Computed values

With GGA-PBE, we obtain for SnZnN<sub>2</sub> (R3m, no. 160) an a of 3.425 Å and a unit-cell edge length c of 16.62 Å.
With GGA-PBEsol, we obtain for Al<sub>5</sub>Ga<sub>2</sub>As<sub>7</sub> (P1, no. 1) an a of 5.686 Å, a cell length b of 6.965 Å and a unit-cell edge length c of 8.992 Å.
With DFT-LDA, we obtain for Ga<sub>8</sub>CoY<sub>2</sub> (Cmmm, no. 65) an a of 5.825 Å, a cell length b of 5.840 Å and a unit-cell edge length c of 10.85 Å.
Calculations on a Zr<sub>Nb</sub> center in R-Nb<sub>2</sub>O<sub>5</sub> (1 in 8) with GGA-PBEsol yield an a of 13.03 Å, a cell length b of 3.845 Å, a unit-cell edge length c of 3.922 Å, an average distance from the dopant site to its 6 nearest neighbors of 2.081 Å and a change in cell volume per atom of 1.180 %.
With GGA-PBEsol, we obtain for Sr3P4 (Cc) an a of 5.790 Å, a cell length b of 17.20 Å and a unit-cell edge length c of 7.641 Å.
With r²SCAN, we obtain for RuGe (Pm-3m, no. 221) an a of 3.013 Å.
With GGA-PBEsol, we obtain for L12 FeNi3 (Pm-3m) an a of 3.488 Å, a volumetric mass density of 9.078 g cm⁻³, a mean nearest-neighbour distance of 2.466 Å and an average distance d<sub>avg</sub> from Fe to the 12 nearest atoms of 2.466 Å. When it is measured, a = 3.54 Å (L1_2).
Calculations on Cd substituting for Ga in zinc-blende GaP (F-43m) (1 in 16) with GGA-PBE yield an a of 5.527 Å, an average distance from the dopant site to its 4 nearest neighbors of 2.520 Å and a change in cell volume per atom of 1.279 %.